Calculated properties

cubic CuS4Ti2, +2% (001) biaxial strain, out-of-plane dimension fixed; LDA (remark: doubtful); electronic density of states near the Fermi level (within about 0.4 eV): 0.463 states/eV per atom
AgIn (space group C2/m), -3.6% biaxial strain in the (001) plane, other dimensions held; r²SCAN; mean nearest-neighbour distance: 2.828 Å; d_min(Ag–first shell): 2.828 Å; maximum first-shell Ag–neighbour separation r_max: 3.436 Å
HfO8SiSn2 (space group Cmmm); revTPSS; calculated band gap: 2.16 eV
O3S3Sc4 (space group P2/m); LDA (remark: doubtful: the gap is so narrow that the bands may be crossed or inverted); calculated band gap: 0.11 eV
CaCu5-type LaNi5 (space group P6/mmm), -0.5% biaxial strain in the (0001) plane; PBEsol; a-axis length: 4.890 Å; lattice parameter c: 3.933 Å; density: 8.817 g/cm^3; mean nearest-neighbour distance: 2.488 Å; d_min(La–first shell): 2.823 Å; maximum first-shell La–neighbour separation r_max: 3.137 Å [observed: unstrained LaNi5 (CaCu5 type, P6/mmm): a = 5.017, c = 3.977 Å (298 K), density 8.3 g/cm³ (X-ray density from lattice constants)]
ZrSn3S8 (zirconium tin sulfide) (space group R-3m), -3% [0001] uniaxial strain, lateral dimensions fixed; PET-OMat-S (machine-learned potential); strain energy per atom: 5.441 meV atom⁻¹; uniaxial tensile stress (negative in compression): -2.439 GPa
ordered Sn0.5Ge0.5 (space group R-3m), +1.5% isotropic strain within the (0001) plane; PBEsol; a-axis length: 4.388 Å; lattice parameter c: 21.00 Å; density: 5.443 g/cm^3; mean nearest-neighbour distance: 2.569 Å; d_min(Ge–first shell): 2.465 Å; maximum first-shell Ge–neighbour separation r_max: 2.673 Å
ilmenite-type GeO3Zn (space group R-3); PBEsol; V/N: 9.9 Å³ per atom